First-principles data

At the MACE-MPA-0 (machine-learned potential) level, anatase-type SnO2 shows a ΔE (vs. Pa-3 phase) of -26.52 meV per atom.